ZnBeGe2N4 (I-4) was studied in G0W0 with spin-orbit coupling, where its calculated E<sub>g</sub> equals 4.08 eV.
the strontium titanium oxide Sr<sub>2</sub>Ti<sub>3</sub>O<sub>8</sub> (C2/m) was studied in HSE06, where its calculated E<sub>g</sub> equals 4.49 eV.
Within G0W0 with the Bethe-Salpeter equation (from r²SCAN), the lithium tantalum oxide Li<sub>5</sub>TaO<sub>5</sub> (C2/m) is found to have an energy of the lowest-lying direct excitonic state at the G₀W₀+BSE level of 5.41 eV and a calculated electron–hole binding energy counted in the optical gap E<sub>opt</sub> of 1.19 eV.
The (20-21) surface of Li<sub>3</sub>Ag<sub>3</sub>Sn intermetallic (P6<sub>3</sub>/m) was studied in r²SCAN+rVV10, where its E<sub>vac</sub> − E<sub>F</sub> equals 3.67 eV.
A silicon interstitial defect in Pd<sub>2</sub>Pt<sub>8</sub>Zn intermetallic (C2/m) was studied in r²SCAN, where its binding energy of a single interstitial Si atom equals 0.14 eV, its volume change on inserting one Si atom equals 19.0 Å3 and its M<sub>tot</sub>(host cell + one Si atom) − M<sub>tot</sub>(host cell) equals 0.00 μB.
Within r²SCAN, the calcium bismuth oxide Ca<sub>6</sub>BiO<sub>8</sub> (Fm-3m) is found to have a rigidity modulus of 64 GPa and an elastic modulus of 158 GPa.
Within r²SCAN, the (010) surface of titanium germanide Ti<sub>2</sub>Ge<sub>3</sub> (Cmce) is found to have an E<sub>vac</sub> − E<sub>F</sub> of 4.49 eV.
Within r²SCAN, a dichromium boride(112) slab (I4/mcm) (no spin) is found to have an E<sub>vac</sub> − E<sub>F</sub> of 4.03 eV. In the lab, Cr2B (phase not stated) shows a work function of 2.58 eV (298 K).
cubic perovskite BaNbO<sub>3</sub> (Pm-3m) was studied in HSE06, where its formation energy equals -2.90 eV per atom.
Antimony incorporated on the sulfur sublattice in zinc-blende beryllium sulphide was studied in the study of a defect (r²SCAN, against HSE06's band edges), where its E<sub>form</sub> (mid-gap Fermi level, growth conditions favoring the defect) equals 2.61 eV.
Within r²SCAN, a Sr<sub>3</sub>SiO(100) slab (Pnma) (remark: on (100), C next to Sr, H to O and Sr) is found to have an energy barrier for CH<sub>4</sub> dissociation from the molecularly adsorbed state (r²SCAN) of 0.81 eV, an E<sub>a</sub>(CH<sub>4</sub>(g) dissociative adsorption, r2SCAN) of 0.702 eV and an E<sub>TS</sub> for CH<sub>4</sub> dissociation in r2SCAN of 0.70 eV.
spinel nickel germanate was studied in r²SCAN+U, where its maximum magnetic moment on an individual atom equals 1.70 μB, its volume magnetization μ<sub>0M</sub> equals 0.00 T and its energy of the lowest non-ferromagnetic order relative to the ferromagnetic state equals -3 meV per magnetic atom. In experiments on it, the ordered moment is 2.2 μB (spinel, for Ni, neutron diffraction).
LaThCo<sub>4</sub> intermetallic (Pmmm) was studied in r²SCAN, where its maximum magnetic moment on an individual atom equals 1.71 μB, its volume magnetization μ<sub>0M</sub> equals 0.00 T, its magnitude of the spin polarization at the Fermi level equals 0.00 % and its energy of the lowest non-ferromagnetic order relative to the ferromagnetic state equals -37 meV per magnetic atom.
the barium palladium germanide Ba<sub>2</sub>Pd<sub>12</sub>Ge<sub>7</sub> (P-6) was studied in r²SCAN, where its formation energy equals -0.59 eV per atom.
Within r²SCAN, the (11-20) surface of W<sub>2</sub>Al intermetallic (P-3m1) is found to have an E<sub>vac</sub> − E<sub>F</sub> of 4.88 eV.
Interstitial H in Cd3Se2S (Cc) was studied in the study of a defect (r²SCAN+rVV10, against HSE06's band edges), where its E<sub>form</sub> (mid-gap Fermi level, growth conditions favoring the defect) equals 1.31 eV.
Within r²SCAN+rVV10, an arsenic(II) sulfide(010) slab (C2/c) is found to have a surface energy per unit area of 0.19 J/m².
Hf<sub>2</sub>CAs (P6<sub>3</sub>/mmc) was studied in PBEsol, where its rigidity modulus equals 95 GPa and its elastic modulus equals 242 GPa.
MnAsS<sub>3</sub> (C2/m) was studied in r²SCAN+rVV10, where its E<sub>exf</sub> per unit area equals 17.5 meV/Å^2.
Within r²SCAN+U+rVV10, Ba2VO4 (P21/c) is found to have a bulk elastic modulus of 70 GPa.
Ba<sub>8</sub>Ca<sub>7</sub>CdMo<sub>8</sub>F<sub>56</sub> (P1) was studied in r²SCAN+U, where its calculated energy gap including spin-orbit interaction equals 4.16 eV.
Within r²SCAN, Sr8Y3Cu8InNb4O32 (P1) is found to have a mean atomic volume of 12.3 Å³ per atom.
Within HSE06, LaAg(CO<sub>3</sub>)<sub>2</sub> (C2/c) is found to have a calculated E<sub>g</sub> of 4.92 eV.
YFe<sub>2</sub>Ga intermetallic (Pmma) was studied in r²SCAN, where its bulk elastic modulus equals 89 GPa.